Simulation summary

Na2TlPS4(100) (I-42m), film thickness 10.6 Å
functional: hybrid DFT (HSE06)
ionization potential: 6.16 eV

Na4GaI5(110) (C2/m), film thickness 8.6 Å
functional: r2SCAN+SOC
ionization potential: 5.52 eV